First-principles data

According to DFT (r2SCAN), hexagonal CdWN2 (space group P63/mmc) (lattice parameters set to ZnWN2 values) has an average distance from each atom to its closest neighbor of 2.115 Å and a mean Cd-site bond distance (CN = 6) of 2.242 Å.
At the HSE12s level, tetragonal CaRhAl4Si2 (space group P4/mmm) (lattice parameters set to SrRhAl4Si2 values) shows a D(E) averaged from about 0.2 eV below to about 0.2 eV above EF of 0.178 states/eV per atom.
According to hybrid DFT (HSE06), BeHgCdS3 (space group Imm2) has a computed energy gap of 1.94 eV.
According to DFT-LDA, cubic Sc3MgO (space group Pm-3m) (lattice parameters set to Sc3ZnO values) has a D(E) averaged from about 0.2 eV below to about 0.2 eV above EF of 0.641 states/eV per atom.
According to DFT (r2SCAN), tetragonal Cd6SeTe5 (space group P-4m2) has a lowest optical-branch frequency at the BZ center (negative for an imaginary mode) of 26.83 cm-1.
At the PET-OMAD-S (machine-learned potential) level, tetragonal WGeSi (space group I4mm) shows a mean atomic volume of 14.1 Å^3/atom.
At the optPBE-vdW level, SnGe2 (space group I41/amd) shows a formation energy of 0.04 eV per atom.
At the vdW-DF3-opt1 level, V3Cu2 (space group I4/mmm) (at 9 GPa) shows a computed energy gap of 0.00 eV.